Computed values

| formula | symmetry | case | theory | remark | result |
|---|---|---|---|---|---|
| LaAlH6 | R-3m | (01-12) surface, ending in H over 2 H | r²SCAN | - | surface energy 0.93 J m-2 |
| Sr4SbAsO | I4mm | V(Sb) defect | HSE | - | (+1/+2) thermodynamic transition level above the valence band edge 0.62 eV; (+1/+2) thermodynamic transition level below the conduction band edge 1.12 eV; (0/+1) thermodynamic transition level above the valence band edge 1.73 eV; (0/+1) thermodynamic transition level below the conduction band edge 0.01 eV |
| K2GeSe3 | P-1 | V(K) defect, crystallographic site 2i, (x, y, z) = (0.1, 0.2, 0.12) | r2SCAN+rVV10 with HSE06 band edges | further charges may be stable | unpaired electron count at charge 0 1; unpaired electron count at charge -1 0.00 |
| MgIn2F4 | C2/c | (110) surface, outermost layer In, subsurface F, from the bulk band edges | r²SCAN | - | valence band maximum below the vacuum level 4.17 eV |
| HgZn3Te4 | Pmn21 | Te vacancy, site 2a at 0 0.16 0.39 | DD-RSH-CAM | - | (0/+2) thermodynamic transition level above the valence band edge 0.47 eV; (0/+2) thermodynamic transition level below the conduction band edge 1.58 eV; (-2/0) thermodynamic transition level above the valence band edge 1.66 eV; (-2/0) thermodynamic transition level below the conduction band edge 0.38 eV |
| diamond-cubic Ge | Fd-3m | Ge(i) defect, growth conditions most conducive to defect formation | r2SCAN with HSE06 band edges | - | formation energy ΔE_f with the Fermi level at the center of the bandgap 3.84 eV |
| GaP0.109As0.891 | F-43m | random alloy | r²SCAN | - | mean nearest-neighbour Ga–P distance 2.38 Å; mean nearest-neighbour Ga–As distance 2.45 Å |
| LuV0.5Fe0.5O3 | Pnma | random substitutional alloy | HSE | - | calculated band gap E_g 2.17 eV |
| NaAlI4 | Pnma | (100) surface, outermost layer 2 I, subsurface Na, from the bulk band edges | HSE | - | electron affinity χ 2.35 eV |
| Ca6NbO8 | Fm-3m | (110) surface, outermost layer half a plane of Ca, subsurface 2 O, from the bulk band edges | r²SCAN | - | valence band maximum below the vacuum level 2.75 eV |
| ZnTe0.378S0.622 | F-43m | random alloy | HSE | - | calculated band gap E_g 2.17 eV |
| cubic Y2O3 | Ia-3 | Al on Y's site next to Al on Y's site | r²SCAN | the host may rearrange around Al_Y–Al_Y(+2) | binding energy E_b (> 0 is attractive) for (Al(Y)–Al(Y))[+2] from Al(Y)[+1] + Al(Y)[+1] 0.62 eV |
| orthorhombic Bi2SiO5 | Cmc2_1 | H(i) defect, growth conditions most conducive to defect formation | r2SCAN with HSE06 band edges | - | formation energy ΔE_f with the Fermi level at the center of the bandgap 0.60 eV |
| Hf2CuGe4 | Cmcm | (110) surface, outermost layer Hf, subsurface Ge, Ge and Cu | r²SCAN | - | vertical relaxation of surface hafnium (negative towards the centre of the slab) -0.33 Å |
| orthorhombic Sb2Se3 | - | Sn(Sb) defect, Wyckoff site 4c, atomic coordinates 0.03, 0.25, 0.24 | r2SCAN+rVV10 with HSE06 band edges | further charges may be stable; The perfect crystal gains by a distortion that a defect or a carrier set off in another calculation, so it is probably unstable at 0 K, and these numbers are for the undistorted form | unpaired electron count at charge 0 1; unpaired electron count at charge -1 0.00 |
| BaNi2(AsO4)2 | R-3 | (01-12) surface, ending in O over Ni, from the bulk band edges | HSE | - | electron affinity χ 2.76 eV |
| Zr5BN4 | I4/m | (310) surface, outermost layer Zr5BN4, subsurface Zr5BN4 | r²SCAN | - | vertical relaxation of surface nitrogen (negative towards the centre of the slab) -0.03 Å; vertical relaxation of surface boron (negative towards the centre of the slab) 0.11 Å |
| Sb8Se3S9 | P-1 | - | r2SCAN+rVV10 with HSE06 band edges | - | p-type doping limit above the VBM 0.20 eV; n-type doping limit below the CBM 0.41 eV |
| face-centered cubic Au | - | manganese dissolved at low concentration | r²SCAN | it replaces Au | E_sol relative to the pure solute element -0.87 eV; ΔH_soln (at solute saturation) 0.13 eV; misfit volume ΔV -1.8 Å³ per solute atom; impurity magnetic moment 4.4 μ_B |
| NaInSnS4 | I-4 | In(Na) defect, growth conditions most conducive to defect formation | r2SCAN+rVV10 with HSE06 band edges | further charges may be stable | charge-state +2 formation energy (E_F at the VB maximum) -2.23 eV; charge-state +1 formation energy (E_F at the VB maximum) -0.65 eV; charge-state 0 formation energy (E_F at the VB maximum) 1.13 eV |
| TlPbI3 | Cmcm | (010) surface, ending in half a plane of Tl over 2 I, from the bulk band edges | r2SCAN+rVV10 | - | electron affinity χ 3.17 eV |
| wurtzite AlN | P63mc | C on N's site next to a vacancy of Al | r²SCAN | C_N–v_Al(+5) can rearrange into a lower defect; C_N–v_Al(+5) may not be converged; C_N–v_Al(+4) can rearrange into a lower defect; C_N–v_Al(+4) may not be converged; C_N–v_Al can rearrange into a lower defect | (+4/+5) thermodynamic transition level above the valence band edge -0.45 eV |
| Sr2RhTaO6 | I4/m | F(O) defect, site multiplicity 8, Wyckoff letter h, frac. coords 0.22 0.29 0 | r2SCAN with HSE06 band edges | further charges may be stable | no-phonon line energy for hole trapping by the defect in charge state 0 2.25 eV; reorganisation energy λ for hole capture by a centre of charge 0 0.79 eV; average vibrational quantum for hole capture by a center of charge 0 71 meV; lower limit on the Huang–Rhys factor for hole capture by a center of charge 0 11.2; classical barrier for nonradiative hole capture in charge state 0 0.68 eV; luminescence band maximum for radiative capture of a hole by the defect with charge 0 1.46 eV |
| PtSnSe | Pca2_1 | As(Se) defect | r2SCAN with HSE06 band edges | - | (-1/0) thermodynamic transition level above the valence band edge 0.01 eV; (-1/0) thermodynamic transition level below the conduction band edge 0.64 eV |
| CdGaON | Pca2_1 | V(N) defect, reservoirs: phases into which the host would decompose | r2SCAN with HSE06 band edges | further charges may be stable | charge-state +3 formation energy (E_F at the VB maximum) -0.90 eV; charge-state +2 formation energy (E_F at the VB maximum) -0.17 eV; charge-state +1 formation energy (E_F at the VB maximum) 0.42 eV |
| CaZn2Sb2 | P-3m1 | Co on Zn's site | r2SCAN+rVV10 with HSE06 band edges | further charges may be stable | unpaired electron count at charge 0 3; unpaired electron count at charge -1 2 |
| Mg2Si2AsP3 | C2 | P vacancy, site 4c at 0.25 0.26 0.71 | r2SCAN with HSE06 band edges | further charges may be stable | FWHM at 300 K of the luminescence from hole capture by a centre of charge 0 0.31 eV |
| CdGa4P4S | R3m | (01-120) surface, outermost layer CdGa4P4, subsurface S, from the bulk band edges | r²SCAN | - | valence band maximum below the vacuum level 5.50 eV |
| Ca2Ni3 | Cmce | (110) surface, outermost layer Ni, subsurface CaNi and, on the other side, outermost layer CaNi, subsurface CaNi | r²SCAN | - | average surface energy 1.22 J m-2; average tensile surface stress (τ_11 + τ_22)/2 1.4 N/m |
| pyrite-type SnO2 | - | N(O) defect | r2SCAN with HSE06 band edges | further charges may be stable | (+1/+3) thermodynamic transition level above the valence band edge 1.17 eV; (+1/+3) thermodynamic transition level below the conduction band edge 1.40 eV; (0/+1) thermodynamic transition level above the valence band edge 1.76 eV; (0/+1) thermodynamic transition level below the conduction band edge 0.81 eV |
| AgCuHgGeS4 | I-4 | H(i) defect, growth conditions most conducive to defect formation | r2SCAN with HSE06 band edges | - | charge-state +1 formation energy (E_F at the VB maximum) 0.53 eV; charge-state 0 formation energy (E_F at the VB maximum) 1.56 eV; charge-state -1 formation energy (E_F at the VB maximum) 3.12 eV |
| Ca2ScGaTe5 | Cmc2_1 | (010) surface, outermost layer ScTe, subsurface Te, from the bulk band edges | r2SCAN+rVV10 | - | electron affinity χ 4.31 eV |